Simulation summary

We ran r2SCAN+rVV10 on HgSnAs2 [I-42d] and found that its magnetic moment is 0.0 μB/atom.

We ran r²SCAN on rhombohedral Fe6CoGe (iron cobalt germanide) [R-3m] (remark: 48% if the elements aren't told apart) and found that its area fraction of the dominant facet family in the Wulff shape is 25 %.